With DD-r2SCANH, we obtain for silicon substituting for oxygen in B1 BaO (Si doping level: 6.25%) a computed max. energy gap near E$_{F}$ of 1.538 eV, a computed energy of the lowest unoccupied state relative to the highest occupied state of 0.000 eV, a net magnetic moment of the simulation cell (spin only) of 2 Bohr magnetons and a largest on-site spin moment of 0.500 Bohr magnetons. Experiment gives undoped BaO (NaCl structure, Fm-3m) a band gap of 3.98 eV (2 K, direct, at X).

Calculations on In$_{2}$ZrF$_{6}$ (space group P$\bar{3}$m1) with OFR2 yield a computed max. energy gap near E$_{F}$ of 3.186 eV and a computed energy of the lowest unoccupied state relative to the highest occupied state of 3.186 eV.